Simulation summary

rhombohedral Bi2Se3 (R-3m), Re on the Bi site (Re_Bi)
functional: r²SCAN+rVV10 with HSE06 band edges
remark: spin-orbit coupling matters here, and is left out; less sure for a partly filled d or f shell; a charge may not be stable; this method missed its lab check
charge-state transition level (2+/1+) referenced to the VBM: 0.01 eV
charge-state transition level (2+/1+) under the CBM: 0.79 eV

interfacial N dangling bond backed by three Ga, with F added, in SiO2 on the polar faces of Al0.25Ga0.75N, d = 1.1 Å into Al0.25Ga0.75N, interface 2: N-polar Al0.25Ga0.75N(000-1)/SiO2
functional: HSE06
remark: one site in one model; a lower structure may be missing; the passivant doesn't stay bonded at the defect; the defect moves or rebonds away from this site; this method missed its lab check
thermodynamic charge transition level ε(-1/-2) referenced to the Al0.25Ga0.75N valence band maximum: 2.43 eV